At the r2SCAN level, ordered Na0.75Li0.25AlO2 (C2) (remark: doubtful: it includes the strain energy of another functional's geometry) shows an E_f of -2.89 eV per atom.

According to RPBE, BiNiO6V (Cc) has a magnetic moment per atom of 0.22 μB/atom.

At the LDA level, ordered GaP0.5As0.5 (P3m1) (+0.8% uniaxial strain along [0001]) shows an average lateral strain of -0.130 %.

At the MACE-MPA-0 (machine-learned potential) level, TiGeSi (Fdd2) shows a cell volume per atom of 15.0 Å3/atom.

At the optB88-vdW level, Al6CuIr (P-6m2) shows a minimum optical phonon frequency ω_min at the Γ point (imaginary modes negative) of -68.02 cm^-1.

At the r2SCAN level, a two-dimensional structure of Sb2Te3 shows a calculated electronic band gap of 0.90 eV.

At the SevenNet-l3i5 (machine-learned potential) level, GeHfO4 (I4_1/a) shows an E_f of -2.60 eV per atom.

At the rev-vdW-DF2 level, I4PbSn (R-3m) shows a cell volume per atom of 41.7 Å3/atom.

According to LDA (VWN), ordered Zr0.75Ti0.25N (P4/mmm) (+0.75% biaxial strain in the (001) plane) has a DOS within ~0.2 eV of E_F of 0.381 states/eV per atom.

At the PBE level, Cu7InO4 (C2/m) (+1.2% biaxial strain in the (001) plane) shows a length of lattice vector a of 6.526 Å, a b-axis lattice constant of 6.148 Å, a c-axis length of 9.047 Å, a crystal density of 5.785 g/cm³, a mean distance to the closest neighbouring atom of 1.918 Å and a minimum first-shell coordination distance d_min of O of 1.853 Å.

According to LDA, IrPS (Pmn21) has a calculated electronic band gap of 1.13 eV.

According to MEAM (force field), Co5Fe3 (Pmm2) (-1.6% biaxial strain in the (010) plane) has an elastic strain energy of 6.690 meV per atom and an average in-plane stress (tensile positive) of -6.132 GPa.

According to LDA, MgN2Sn (P3m1) (remark: doubtful) has a VRH shear modulus G of 55.29 GPa, an E_Hill of 144.0 GPa, an elastic modulus C11 of 208.3 GPa, an elastic modulus C12 of 94.98 GPa, an elastic modulus C13 of 71.26 GPa and an elastic modulus C33 of 203.2 GPa.

According to r2SCAN, Ca2O6SnTi (P4/mmm) (remark: doubtful: it includes the strain energy of another functional's geometry) has an E_f of -2.89 eV per atom.

At the PBEsol level, Co3Te4 (Fd-3m) (remark: doubtful) shows a DOS within ~0.4 eV of E_F of 0.659 states/eV per atom and a spin polarization around the Fermi energy of -2.27 %.

According to PBE, In4Ga3N6As (R3m) (remark: doubtful) has a DOS within ~0.4 eV of E_F of 0.144 states/eV per atom.

According to WC, AlAs2In2Sb (Imm2) has a bulk modulus of 55 GPa.

At the HSE06@PBE level, ordered Mg0.5Zn0.5O (Cm) shows a calculated electronic band gap of 3.64 eV. Measurements on Mg0.5Zn0.5O (alloy) find a band gap of 4.5 eV (film, metastable solid solution).

At the PET-MAD-S 1.6 (machine-learned potential) level, ordered PbS0.5Se0.5 (C2/m) (+3% biaxial strain in the (001) plane) shows a cell volume per atom of 29.1 Å3/atom.

At the PBE level, BCoNi (Ima2) (remark: doubtful: it includes the strain energy of another functional's geometry) shows an E_f of -0.21 eV per atom.

At the vdW-DF-cx level, INZn2 (P3m1) shows a calculated electronic band gap of 0.27 eV.

At the PET-OMat-S (machine-learned potential) level, CdCoO2 (P4/mmm) (remark: not the ground state) shows an elastic modulus C44 of 52.46 GPa, a Poisson's ratio (Voigt–Reuss–Hill average) of 0.343, a longitudinal wave speed c_L in a polycrystal of 5.467 km/s, a v_t (polycrystal) of 2.673 km/s and a Debye temperature derived from elastic moduli of 390.2 K.

According to PBE, ordered Hf0.75Zr0.25O2 (P-4m2) (+1% biaxial strain in the (100) plane) has an effective mass of electrons of 1.10 m0.

According to PBE+D3(BJ), I2Te (P4_2/mnm) (at 1 GPa) has a cell volume per atom of 43.1 Å3/atom.

According to HSE06, Sr3Mn2O8 (R-3m) has a maximum local spin moment of 1.786 μB.

According to PBE, a two-dimensional structure of Te2Ti has a vacuum work function of 4.87 eV.

According to PBEsol, ordered TiTa0.5Nb0.5Ru2 (P4/mmm) (+1.6% biaxial strain in the (001) plane) has a calculated electronic band gap of 0.00 eV.

At the MACE-MPA-0 (machine-learned potential) level, Sc2BiO4Br (P4/mmm) shows a VRH shear modulus G of 26.24 GPa, an E_Hill of 71.22 GPa, an elastic modulus C11 of 151.6 GPa, an elastic modulus C12 of 83.65 GPa, an elastic modulus C13 of 41.24 GPa and an elastic modulus C33 of 125.5 GPa.

According to EAM (force field), PtNi2 (I4/mmm) has a cell volume per atom of 11.8 Å3/atom.

According to r2SCAN, C5PbSi4 (P3m1) (remark: doubtful: it includes the strain energy of another functional's geometry) has an E_f of 0.18 eV per atom.

According to PBE, Ge2S3Sn (Cm) has a directional harmonic mean hole mass ⟨1/m_h*⟩⁻¹ of 0.482 m0.

At the MACE-MPA-0 (machine-learned potential) level, dhcp Co (P63/mmc) shows a minimum optical phonon frequency ω_min at the Γ point (imaginary modes negative) of 98.93 cm^-1.